Compound & Symmetry & System & Functional & Remark & Result \\
\hline
RbCr5Se8 & C2/m & at 300 K & r²SCAN & - & lattice thermal conductivity κ$_L$ of an individual 100 nm crystallite along the a axis 1.3 W/m·K; κ$_L$ ∥ b (within one 100 nm grain) 3.4 W/m·K; lattice thermal conductivity along the c axis within a single 100 nm grain 0.98 W/m·K \\
BaCa$_3$Si$_{10}$O$_6$N$_{12}$ & P1 & - & r²SCAN & signs depend on the cell's orientation & EO coefficient r61 -0.35 pm/V; EO coefficient r11 0.34 pm/V; EO coefficient r42 0.33 pm/V; EO coefficient r13 -0.22 pm/V; EO coefficient r23 -0.20 pm/V; EO coefficient r41 -0.19 pm/V \\
HfRh$_4$Zn$_2$Al & P4/mmm & - & PBEsol + spin-orbit coupling & - & resistivity ρ at 300 K 8.4 μΩ-cm \\
Tl2PbZrSe4 & C2/c & - & HSE06 + spin-orbit coupling & - & intrinsic σ/τ along the most conductive axis at 600 K 0.0012 ×10¹⁸ per Ω m s; intrinsic σ/τ along the most conductive axis at 900 K 0.032 ×10¹⁸ per Ω m s; undoped conductivity-to-relaxation-time ratio in the second most conductive principal direction at 600 K 0.00072 ×10¹⁸ per Ω m s; undoped conductivity-to-relaxation-time ratio in the second most conductive principal direction at 900 K 0.018 ×10¹⁸ per Ω m s; undoped electrical conductivity over relaxation time along the third principal axis at 600 K 0.00068 ×10¹⁸ per Ω m s; undoped electrical conductivity over relaxation time along the third principal axis at 900 K 0.018 ×10¹⁸ per Ω m s \\
Ba$_4$Mn$_3$O$_7$(BO$_3$) & Amm2 & - & r²SCAN+U & - & vibrational Helmholtz free energy at 50 K 62 meV atom⁻¹; vibrational Helmholtz free energy at 100 K 59 meV atom⁻¹; vibrational Helmholtz free energy at 200 K 48 meV atom⁻¹; vibrational Helmholtz free energy at 298 K 28 meV atom⁻¹; vibrational Helmholtz free energy at 600 K -70 meV atom⁻¹; vibrational Helmholtz free energy at 1000 K -255 meV atom⁻¹ \\
Ag$_2$InGaTe$_4$ & I$\bar{4}$2m & - & r²SCAN + spin-orbit coupling & The undoped crystal's own electrons and holes change the coefficient by 10 μV/K or more up to 10¹⁸ per cm³ at 300 K, up to 10¹⁹ at 600 K and up to 10²⁰ at 900 K, and the second set's often at heavier doping and lower temperature too. Those values, of which some even have their sign reversed, hang on the gap, and on giving electrons and holes the same relaxation time. r2SCAN usually makes a gap too narrow. HSE06 gives these bands a gap of 0.43 eV & n$_i$ at 300 K 2.5e+17 per cm³; n$_i$ at 600 K 2.5e+18 per cm³; n$_i$ at 900 K 9.9e+18 per cm³ \\
MgCdSe2 & P3m1 & - & r²SCAN+rVV10 & - & mean onsite force constant of the magnesium atoms 95 N/m; mean onsite force constant of the cadmium atoms 94 N/m; mean onsite force constant of the selenium atoms 114 N/m \\
BaSr$_2$Si$_3$O$_9$ & P$\bar{1}$ & - & r²SCAN & - & highest phonon frequency ω$_{max}$ 1098 cm^-1; frequency of the uppermost LO branch as q → 0 1092 cm^-1; mean phonon frequency 430 cm^-1; Θ$_D$ from the first moment of the phonon DOS 824 K; max. phononic bandgap width 93 cm^-1; zero-point vibrational energy (ZPVE) 79.9 meV atom⁻¹ \\
La$_2$ZrS$_5$ & Pnma & CB electrons & r²SCAN + spin-orbit coupling & - & thermoelectric power (TEP) at 600 K with doping of 1e+18 per cubic centimetre -564 μV/K; thermoelectric power (TEP) at 600 K with doping of 1e+19 per cubic centimetre -368 μV/K; thermoelectric power (TEP) at 600 K with doping of 1e+20 per cubic centimetre -182 μV/K; thermoelectric power (TEP) at 600 K with doping of 1e+21 per cubic centimetre -56 μV/K \\
Bi$_6$MoO$_{12}$ & R$\bar{3}$ & - & r²SCAN + spin-orbit coupling & - & n$_i$ at 900 K 3.3e+15 per cm³ \\
TaSbO$_5$ & C2/c & CB electrons & r²SCAN + spin-orbit coupling & - & thermoelectric power (TEP) at 900 K with doping of 1e+18 per cubic centimetre -673 μV/K; thermoelectric power (TEP) at 900 K with doping of 1e+19 per cubic centimetre -475 μV/K; thermoelectric power (TEP) at 900 K with doping of 1e+20 per cubic centimetre -282 μV/K; thermoelectric power (TEP) at 900 K with doping of 1e+21 per cubic centimetre -120 μV/K \\
half-Heusler NbIrGe & F-43m & - & r²SCAN & signs depend on the cell's orientation & SHG coefficient d$_{14}$ 83.3 pm/V \\
CsEuCl$_3$ & Pm$\bar{3}$m & - & r²SCAN+rVV10 & - & atomic volume 34.8 Å^3/atom \\
NiTiTaO6 & P42nm & - & r²SCAN+U and HSE06 & signs depend on the cell's orientation & e$_{15}$ component of the piezoelectric stress tensor 0.10 C m⁻²; e$_{31}$ component of the piezoelectric stress tensor -0.08 C m⁻²; e$_{33}$ component of the piezoelectric stress tensor 0.13 C m⁻² \\
KAuSe$_2$ & P4/mbm & 300 K & r²SCAN+rVV10 & - & median group speed of heat-carrying modes in the direction of best heat conduction 2.0 km s⁻¹; median lifetime of heat-carrying phonons along the direction of highest thermal conductivity 9.7 ps \\
BiTeI & P3m1 & electrons & HSE06 + spin-orbit coupling & - & thermoelectric power (TEP) at 300 K with doping of 1e+18 per cubic centimetre -345 μV/K; thermoelectric power (TEP) at 300 K with doping of 1e+19 per cubic centimetre -152 μV/K; thermoelectric power (TEP) at 300 K with doping of 1e+20 per cubic centimetre -50 μV/K \\
BaIrIn2 & Cmcm & - & r²SCAN & - & superconducting gap Δ 0.035 meV; superconducting London penetration depth 64 nm; superconducting coherence length 2300 nm; Sommerfeld constant γ including the electron-phonon factor (1 + λ) 6.1 mJ/(K² mol of formula units); total density of states at E$_F$ (spin up + spin down) 0.45 per eV per atom; plasma frequency ω$_p$ 3.7 eV \\
KLiMnO$_2$ & C2/m & 300 K & r²SCAN+U & - & heat-carrier mean free path (median) 7.7 nm; thermal-conductivity-weighted median phonon group velocity 2.6 km s⁻¹; median τ$_{ph}$ (heat carriers) 2.8 ps \\
6H-CaAlSi & P6$_3$/mmc & - & r²SCAN & - & mean phonon frequency ⟨ω⟩ for Ca atoms 160 cm^-1; mean phonon frequency ⟨ω⟩ for Al atoms 251 cm^-1; mean phonon frequency ⟨ω⟩ for Si atoms 252 cm^-1 \\
GdRu2B2 & Fddd & - & GGA-PBEsol & - & electrical resistivity along the a axis at 300 K 110 μΩ-cm; 300 K resistivity in the b direction 41 μΩ-cm; ρ (I ∥ c) at 300 K 45 μΩ-cm \\
YBiO$_4$ & P2/c & - & r²SCAN & - & optical permittivity ε$_{opt}$ 5.51; ionic contribution to the dielectric constant 17.6; RI 2.35; linear birefringence 0.116; below-gap reflectance 0.162; electronic dipole polarizability 11.3 Å³ per formula unit \\
BaAg$_2$SiSe$_3$S & P1 & - & r²SCAN+rVV10 and r²SCAN & signs depend on the cell's orientation & e$_{31}$ component of the piezoelectric stress tensor -0.06 C m⁻²; e$_{32}$ component of the piezoelectric stress tensor 0.13 C m⁻²; e$_{33}$ component of the piezoelectric stress tensor 0.07 C m⁻²; e$_{34}$ component of the piezoelectric stress tensor -0.01 C m⁻²; e$_{35}$ component of the piezoelectric stress tensor -0.05 C m⁻²; e$_{36}$ component of the piezoelectric stress tensor -0.02 C m⁻² \\
Cs₂Pt₃US₆ & Fmmm & - & r²SCAN+rVV10 and PBEsol+U & - & static relative permittivity 11.8 \\
Sr$_2$GdBiO$_6$ & P2$_1$/c & 600 K & r²SCAN & - & lattice thermal conductivity 1.7 W/m·K; κ$_L$ (isotopically pure) 1.7 W/m·K; phonon thermal conductivity κ$_{ph}$ in grains of size 100 nm 1.5 W/m·K; lattice thermal diffusivity 0.67 mm²/s; isochoric heat capacity per unit volume 2.61 MJ/(m³ K); heat-capacity-weighted mean anharmonic linewidth relative to frequency (%) 7.3 \\